{"formula": "GeSi2O6", "sg": "P212121", "xc": "r²SCAN", "enthalpy of formation [eV/atom]": -2.57}